DFT (r2SCAN) run on BAM (aluminium magnesium boride), for T = 600 K (remark: metallic, and in good metals electrons carry most of the heat; the lattice part leaves out scattering by electrons, so may be too high) finished: lattice thermal conductivity = 6.2 W m-1 K-1, κ_lat without phonon-isotope scattering = 6.6 W m-1 K-1, κ_lat (grain size 100 nm) = 5.4 W m-1 K-1, lattice thermal diffusivity αL = 1.4 mm²/s, constant-volume volumetric heat capacity ρc_v = 4.39 MJ/(m³ K), heat-capacity-weighted mean anharmonic linewidth relative to frequency (%) = 1.8
DFT (r2SCAN) run on trisodium niobate (C2/m, no. 12) finished: rms vibrational amplitude of Na in the a direction at 298 K = 0.124 Å, square root of the b-axis mean-square displacement of Na at 298 K = 0.108 Å, rms vibrational amplitude of sodium in the c direction at 298 K = 0.123 Å, rms vibrational amplitude of Nb in the a direction at 298 K = 0.063 Å, square root of the b-axis mean-square displacement of Nb at 298 K = 0.067 Å, rms vibrational amplitude of niobium in the c direction at 298 K = 0.075 Å
r2SCAN+U run on RuMnSr₄O₈ (Cmmm, no. 65) finished: total magnetic moment per atom = 0.00 Bohr magnetons per atom
HSE06+SOC run on AgHgPS4 (Pc), electrons finished: thermoelectric power at 300 K and a carrier density of 1e+18 cm⁻³ = -345 uV/K, thermoelectric power at 300 K and a carrier density of 1e+19 cm⁻³ = -162 uV/K, thermoelectric power at 300 K and a carrier density of 1e+20 cm⁻³ = -47 uV/K
r2SCAN+U run on Mn₂SiP₄O₁₄ (C2/c, no. 15), for T = 600 K finished: lattice thermal conductivity = 1.6 W m-1 K-1, κ_lat without phonon-isotope scattering = 1.6 W m-1 K-1, κ_lat (grain size 100 nm) = 1.5 W m-1 K-1, lattice thermal diffusivity αL = 0.56 mm²/s, constant-volume volumetric heat capacity ρc_v = 2.81 MJ/(m³ K), heat-capacity-weighted mean anharmonic linewidth relative to frequency (%) = 5.8
DFT (r2SCAN) run on Y₃ONTe₂ (Pnma, no. 62), for T = 300 K finished: lattice thermal conductivity = 2.7 W m-1 K-1, κ_lat without phonon-isotope scattering = 2.7 W m-1 K-1, κ_lat (grain size 100 nm) = 2.1 W m-1 K-1, lattice thermal diffusivity αL = 1.7 mm²/s, constant-volume volumetric heat capacity ρc_v = 1.56 MJ/(m³ K), heat-capacity-weighted mean anharmonic linewidth relative to frequency (%) = 1.4
HSE06+SOC run on PtSr₈Si₂O₁₄ (C2, no. 5), electron carriers finished: thermoelectric power at 900 K and a carrier density of 1e+18 cm⁻³ = -735 uV/K, thermoelectric power at 900 K and a carrier density of 1e+19 cm⁻³ = -536 uV/K, thermoelectric power at 900 K and a carrier density of 1e+20 cm⁻³ = -337 uV/K, thermoelectric power at 900 K and a carrier density of 1e+21 cm⁻³ = -126 uV/K
r2SCAN+U run on brownmillerite GaMnSr₂O₅ finished: Ps = 30.8 μC cm⁻², ferroelectric switching barrier (upper bound) = 65.3 meV/atom
HSE06+SOC run on BaSi₇N₁₀ (Pc, no. 7), electron carriers finished: thermoelectric power at 600 K and a carrier density of 1e+18 cm⁻³ = -558 uV/K, thermoelectric power at 600 K and a carrier density of 1e+19 cm⁻³ = -360 uV/K, thermoelectric power at 600 K and a carrier density of 1e+20 cm⁻³ = -172 uV/K, thermoelectric power at 600 K and a carrier density of 1e+21 cm⁻³ = -42 uV/K
HSE06+SOC run on LiNbO3-type zinc metatitanate (R3c, no. 161), electron carriers finished: thermoelectric power at 300 K and a carrier density of 1e+18 cm⁻³ = -790 uV/K, thermoelectric power at 300 K and a carrier density of 1e+19 cm⁻³ = -591 uV/K, thermoelectric power at 300 K and a carrier density of 1e+20 cm⁻³ = -394 uV/K, thermoelectric power at 300 K and a carrier density of 1e+21 cm⁻³ = -206 uV/K
DFT (r2SCAN) run on YGdO₃ (Pnma, no. 62) (remark: has imaginary modes; without LO-TO splitting) finished: highest-frequency Γ mode without LO–TO splitting = 635 cm⁻¹
r2SCAN+SOC run on Zn₂MoO₇Te (P2₁, no. 4), electron carriers finished: thermoelectric power at 600 K and a carrier density of 1e+18 cm⁻³ = -742 uV/K, thermoelectric power at 600 K and a carrier density of 1e+19 cm⁻³ = -543 uV/K, thermoelectric power at 600 K and a carrier density of 1e+20 cm⁻³ = -348 uV/K, thermoelectric power at 600 K and a carrier density of 1e+21 cm⁻³ = -167 uV/K
DFT (r2SCAN) run on Ga₂Li₂GeS₆ (Fdd2, no. 43) finished: static εr = 9.3
r2SCAN+rVV10 and r2SCAN run on GaCuTeSe (I2₁2₁2₁, no. 24) finished: elastic modulus c44 = 40.2 GPa, elastic modulus c55 = 39.2 GPa, elastic modulus c66 = 41.3 GPa
HSE06+SOC run on dibarium trisilicate (P2₁, no. 4), p-type transport (remark: The holes are so heavy that they may hop rather than move in bands, which the calculation assumes) finished: peak relaxation-time-normalized power factor at 300 K = 1.1 ×10¹⁰ W/(m K² s), peak relaxation-time-normalized power factor at 600 K = 1.1 ×10¹⁰ W/(m K² s), peak relaxation-time-normalized power factor at 900 K = 1.1 ×10¹⁰ W/(m K² s)
hybrid DFT (HSE06) run on IrAsS (Pca21) finished: ε_inf = 12.4, refractive index = 3.53, linear birefringence = 0.031, sub-gap reflectivity R = 0.312, electronic part of the polarisability (αel) = 9.28 Å³ per formula unit
DFT (r2SCAN) run on BiCO₃F (P6̄2m, no. 189) finished: powder SHG coefficient = 1.38 pm/V, largest nonlinear optical coefficient d with fundamental and second harmonic polarised in the same direction = 2.00 pm/V, Miller coefficient = 0.043 pm/V
HSE06+SOC run on Cs₂Al₂O₉P₂ (P1̄, no. 2), electron carriers finished: thermoelectric power at 600 K and a carrier density of 1e+18 cm⁻³ = -482 uV/K, thermoelectric power at 600 K and a carrier density of 1e+19 cm⁻³ = -287 uV/K, thermoelectric power at 600 K and a carrier density of 1e+20 cm⁻³ = -116 uV/K
DFT (r2SCAN) run on double perovskite barium yttrium tantalate (Fm3̄m, no. 225) (remark: has imaginary modes; without LO-TO splitting) finished: highest-frequency Γ mode without LO–TO splitting = 826 cm⁻¹
r2SCAN+U run on PuNiSrO₆ (C2/c, no. 15), for T = 600 K finished: 50% thermal conductivity accumulation frequency at 100 nm grain size = 61 cm⁻¹, 90% thermal conductivity accumulation frequency at 100 nm grain size = 257 cm⁻¹
DFT (r2SCAN) run on Cs₂PbN₂O₆Cl₂ (I4₁/amd, no. 141) finished: energy above hull (E_hull) = 0.0 meV/atom, cohesive energy of the solid = 3.73 eV atom⁻¹, ρ = 4.14 g/cm3, formation energy per atom including spin-orbit coupling = -1.140 eV atom⁻¹
r2SCAN+U run on HfFeSbO₆ (P4₂nm, no. 102), for T = 600 K finished: lattice thermal conductivity = 5.6 W m-1 K-1, κ_lat without phonon-isotope scattering = 5.6 W m-1 K-1, κ_lat (grain size 100 nm) = 4.1 W m-1 K-1, lattice thermal diffusivity αL = 1.7 mm²/s, constant-volume volumetric heat capacity ρc_v = 3.28 MJ/(m³ K), heat-capacity-weighted mean anharmonic linewidth relative to frequency (%) = 3.3
DFT (r2SCAN) run on Ti₃Se (Cmcm, no. 63) finished: rms vibrational amplitude of Ti in the a direction at 298 K = 0.072 Å, square root of the b-axis mean-square displacement of Ti at 298 K = 0.069 Å, rms vibrational amplitude of titanium in the c direction at 298 K = 0.077 Å, rms vibrational amplitude of Se in the a direction at 298 K = 0.063 Å, square root of the b-axis mean-square displacement of Se at 298 K = 0.069 Å, rms vibrational amplitude of selenium in the c direction at 298 K = 0.067 Å
DFT (r2SCAN) run on Ca4NF5 (Immm) finished: rms vibrational amplitude of Ca in the a direction at 298 K = 0.079 Å, square root of the b-axis mean-square displacement of Ca at 298 K = 0.083 Å, rms vibrational amplitude of calcium in the c direction at 298 K = 0.087 Å, rms vibrational amplitude of N in the a direction at 298 K = 0.074 Å, square root of the b-axis mean-square displacement of N at 298 K = 0.079 Å, rms vibrational amplitude of nitrogen in the c direction at 298 K = 0.091 Å
r2SCAN+SOC run on indium orthoniobate (Pnc2, no. 30), p-type transport finished: thermoelectric power at 600 K and a carrier density of 1e+18 cm⁻³ = 766 uV/K, thermoelectric power at 600 K and a carrier density of 1e+19 cm⁻³ = 568 uV/K, thermoelectric power at 600 K and a carrier density of 1e+20 cm⁻³ = 370 uV/K, thermoelectric power at 600 K and a carrier density of 1e+21 cm⁻³ = 180 uV/K
DFT (r2SCAN) run on CaAg2V4O12 (P4/nbm) finished: nearest-neighbour V–O distance = 1.66 Å, nearest-neighbour Ag–O distance = 2.36 Å, nearest-neighbour Ca–O distance = 2.45 Å
DFT (r2SCAN) run on Sr₄BiO₁₃P₃ (P2₁/m, no. 11) (remark: has imaginary modes) finished: ε_inf = 3.05, phonon contribution to the static permittivity = 8.31, refractive index = 1.75, linear birefringence = 0.029, sub-gap reflectivity R = 0.074, electronic part of the polarisability (αel) = 28.9 Å³ per formula unit
HSE06+SOC run on Mg₂Cu₃SbO₆ (R3̄c, no. 167), electron carriers finished: thermoelectric power at 600 K and a carrier density of 1e+18 cm⁻³ = -522 uV/K, thermoelectric power at 600 K and a carrier density of 1e+19 cm⁻³ = -326 uV/K, thermoelectric power at 600 K and a carrier density of 1e+20 cm⁻³ = -146 uV/K
r2SCAN+SOC run on TeSe2 (R-3m), holes (remark: The undoped crystal's own electrons and holes change the coefficient by 10 μV/K or more up to 10¹⁹ per cm³ at 300 K, up to 10²⁰ at 600 K and up to 10²⁰ at 900 K, and the second set's often at heavier doping and lower temperature too. Those values, of which some even have their sign reversed, hang on the gap, and on giving electrons and holes the same relaxation time. r2SCAN usually makes a gap too narrow. HSE06 gives these bands a gap of 0.25 eV) finished: peak relaxation-time-normalized power factor at 300 K = 63 ×10¹⁰ W/(m K² s), peak relaxation-time-normalized power factor at 600 K = 130 ×10¹⁰ W/(m K² s), peak relaxation-time-normalized power factor at 900 K = 170 ×10¹⁰ W/(m K² s)
r2SCAN+SOC run on Sb₄Se₃ (R3̄m, no. 166), p-type transport (remark: The undoped crystal's own electrons and holes change the coefficient by 10 μV/K or more up to 10¹⁹ per cm³ at 300 K, up to 10²⁰ at 600 K and up to 10²⁰ at 900 K, and the second set's often at heavier doping and lower temperature too. Those values hang on the gap, and on giving electrons and holes the same relaxation time. r2SCAN usually makes a gap too narrow. HSE06 gives these bands a gap of 0.04 eV) finished: thermoelectric power at 600 K and a carrier density of 1e+18 cm⁻³ = 24 uV/K, thermoelectric power at 600 K and a carrier density of 1e+19 cm⁻³ = 59 uV/K, thermoelectric power at 600 K and a carrier density of 1e+20 cm⁻³ = 122 uV/K, thermoelectric power at 600 K and a carrier density of 1e+21 cm⁻³ = 32 uV/K
DFT (r2SCAN) run on laurionite-type strontium hydroxide iodide (remark: without LO-TO splitting) finished: highest-frequency Γ mode without LO–TO splitting = 3771 cm⁻¹
r2SCAN+SOC run on SeO2 (P42/mbc), electrons finished: thermoelectric power at 300 K and a carrier density of 1e+18 cm⁻³ = -567 uV/K, thermoelectric power at 300 K and a carrier density of 1e+19 cm⁻³ = -370 uV/K, thermoelectric power at 300 K and a carrier density of 1e+20 cm⁻³ = -189 uV/K, thermoelectric power at 300 K and a carrier density of 1e+21 cm⁻³ = -55 uV/K